Calculated properties

| Compound | Symmetry | System | Theory | Remark | E_surf [J/m^2] |
|---|---|---|---|---|---|
| tetragonal HfPt2ScSr(100) surface | I-4m2, #119 | d_slab = 4.5 Å | r2SCAN+SOC | - | 1.3 |
| rhombohedral C3Mo4(11-20) surface | R3m, #160 | d_slab = 6.0 Å | LDA | doubtful: it includes the strain energy of another functional's geometry | 3.1 |